Computed values

* CoNaRb₂H₆ [P3̄m1], strained +3.6% in shear between [0001] and [11̄00]: DD-r2SCANH calculated direct band gap 6.433 eV, median optical transition energy 12.07 eV
* Al₂Ge₂O₇ [C2/c]: GGA-PBEsol formation energy -2.36 eV per atom